Computed values

PBEsol gives Cs₃TaNb₂O₉ (cesium tantalum niobium oxide) in P4mm, #99 a hole effective mass (harmonic mean over directions) of 1.596 mₑ.
PBE+SOC gives Cs₂CdHgCl₆ (cesium cadmium mercury chloride) in Fm3̄m, #225 (remark: doubtful) a hole effective mass (harmonic mean over directions) of 0.601 mₑ.